{"compound": "2H-cuprous ferrite", "space_group": "P63/mmc", "system": "gap: HSE06, wavelength: 589, thickness: 30", "method": "r2SCAN+U with independent particles and HSE06's gap", "α(589 nm) [per μm]": 7.79, "theoretical maximum solar cell efficiency for a film 30 nm thick [%]": 11.8, "independent-particle electronic dielectric constant": 6.64}
{"compound": "Si3O6I", "space_group": "C2/m", "system": "gap: G0W0, wavelength: 589, thickness: 500", "method": "r2SCAN with independent particles and G0W0's gap", "α(589 nm) [per μm]": 0.00, "theoretical maximum solar cell efficiency for a film 500 nm thick [%]": 0.0, "independent-particle electronic dielectric constant": 2.17, "Abbe number (νd)": 62.7}
{"compound": "Mg6NbO8", "space_group": "Pmma", "system": "gap: G0W0, wavelength: 589, thickness: 500", "method": "r2SCAN with independent particles and G0W0's gap", "α(589 nm) [per μm]": 0.00, "theoretical maximum solar cell efficiency for a film 500 nm thick [%]": 3.4, "independent-particle electronic dielectric constant": 3.41}
{"compound": "Ta2O3Br3", "space_group": "Pmmm", "system": "gap: G0W0, wavelength: 589, thickness: 500", "method": "r2SCAN with independent particles and G0W0's gap", "α(589 nm) [per μm]": 0.00, "theoretical maximum solar cell efficiency for a film 500 nm thick [%]": 6.3, "independent-particle electronic dielectric constant": 3.86}
{"compound": "Ti2O3 (titanium sesquioxide)", "space_group": "Pbcn", "method": "r2SCAN+U with independent particles and r2SCAN+U's gap", "α(589 nm) [per μm]": 11.53}
{"compound": "AlSbO4 (aluminum antimonate)", "space_group": "Cmm2", "system": "gap: G0W0, wavelength: 589, thickness: 500", "method": "r2SCAN with independent particles and G0W0's gap", "α(589 nm) [per μm]": 0.00, "theoretical maximum solar cell efficiency for a film 500 nm thick [%]": 2.3, "independent-particle electronic dielectric constant": 3.36}
{"compound": "La3ZnTiS7", "space_group": "P63", "system": "gap: HSE06, wavelength: 589, thickness: 30", "method": "r2SCAN with independent particles and HSE06's gap", "α(589 nm) [per μm]": 4.23, "theoretical maximum solar cell efficiency for a film 30 nm thick [%]": 7.2, "independent-particle electronic dielectric constant": 6.49}
{"compound": "LiLuMg18Se16S4", "space_group": "P3m1", "system": "gap: G0W0, wavelength: 589, thickness: 500", "method": "r2SCAN with independent particles and G0W0's gap", "α(589 nm) [per μm]": 0.00, "theoretical maximum solar cell efficiency for a film 500 nm thick [%]": 3.6, "independent-particle electronic dielectric constant": 5.14}